{"formula": "layer of atomic F on the Si/Ti-terminated C54-TiSi2(131) surface", "case": "axes a < b < c, 9.5 F atoms/nm²", "xc": "RPBE on rescaled rev-vdW-DF2 geometries", "remark": "the same calculation in rev-vdW-DF2 missed its lab check on pure metals; metastable, as a structure with a displaced host atom lies lower", "⟨E_ads⟩ per F, reference HF(g) − ½ H2(g), negative if exothermic [eV]": -1.09}
{"formula": "β-Ga2O3, clean (010) surface", "case": "ordered monolayer of the thiol C4H10S (R-SH → RS* + H*, R = butyl, H* on a surface anion), coverage 2.91 molecules nm⁻², 2 per surface cell", "xc": "r2SCAN+rVV10 on rev-vdW-DF2 geometries", "remark": "this kind of calculation missed its lab check; such changes were mostly too negative", "vacuum level shift ΔE_vac on coating, excluding band bending [eV]": -1.10}
{"formula": "CH3CH2OH(ads) → CH2CH2OH(ads) + H(ads) on Me-amd-precovered (2.5 nm⁻²) Ir(111)", "case": "1.61 nm² cell, Me-amd: N,N'-dimethylacetamidinate", "xc": "optB88-vdW//rev-vdW-DF2", "remark": "the same calculation in rev-vdW-DF2 missed its lab check on clean surfaces' barriers; any barrier to entering the layer is left out", "transition-state energy referenced to the vapour-phase reactant [eV]": 0.23}
{"formula": "reaction MoH2(EtCp)2* → MoH2(cyclo[C(CHCH3)CHCHCHCH])(EtCp)* + H* on Mo(110)", "xc": "optB88-vdW//rev-vdW-DF2", "remark": "the same calculation in rev-vdW-DF2 missed its lab check; an adsorbate's ring lies on the surface, and has nearly left its metal; it probably has a faster way to split", "activation energy from the adsorbed reactant [eV]": 0.35}
{"formula": "copper", "sg": "Fm-3m, no. 225", "case": "ordered substitutional alloy with Zn occupying 1/16 of the Cu sites, neutral Cu15Zn cell of space group Im-3m, uniaxial tension along [110], other stress components relaxed", "xc": "r²SCAN", "lateral strain normal to both the tensile axis and [001] at 8.8% elongation [%]": 2.1, "lateral strain normal to both the tensile axis and [001] at 10% elongation [%]": 2.9}
{"formula": "HfSiO4", "sg": "I41/amd", "case": "B on Si's site next to Si on Hf's site, charge -2, Cs symmetry, local vibrational mode: the highest of 3, in a phonon gap", "xc": "r²SCAN", "remark": "its lab check passed, but had no case like this", "harm. freq. [1/cm]": 814, "ω_harm (defect B: ¹¹B → ¹⁰B) [1/cm]": 827}
{"formula": "interstitial hydrogen in amorphous InGaZnO4 quenched at 3 K/ps", "case": "independent structural model 6 with 168 atoms", "xc": "HSE06 + transition-state theory with r2SCAN prefactors", "remark": "a learned potential made the glass; the activation energy is too high, to judge by measurements", "log₁₀ Dq (cm² s⁻¹), q = +1, at 100 °C": -19.2, "log₁₀ Dq (cm² s⁻¹), q = +1, at 200 °C": -15.4, "log₁₀ Dq (cm² s⁻¹), q = +1, at 300 °C": -13.0, "log₁₀ Dq (cm² s⁻¹), q = +1, at 400 °C": -11.3}
{"formula": "intermediate in the aqueous oxidation of the Si-Si bond of Si(SiH3)3-SiH3 (a cluster model of silicon) by peracetic acid with HF", "case": "3 further explicit waters, etchant at 1 mol/L, its parts already together, multistep oxidation; at this point: with the bond whole", "xc": "ωB97M-V/SMD//B3LYP-D4", "WBI(Si–Si_leaving)": 0.93, "IAO partial charge of the central Si [e]": -0.20, "q_IAO(leaving Si) [e]": 0.53}